With DFT (r2SCAN), we obtain for Hf2 N2 Se1 in P-3m1, no. 164 (keeping the Hf2N2S lattice) a calculated VBM–CBM gap of 0.9 eV.